Simulation summary

When CaAl2Si2-type BaCd2As2 (P-3m1) is calculated with the RPA on formation and cohesion (on PBEsol's orbitals) (remark: from grey As), the formation energy E_f at the RPA level is -0.74 eV atom⁻¹.
When NiMnO(AsO4) (C2/c, no. 15) is calculated with PBE+U, the cell volume per atom is 12.1 Å³/atom.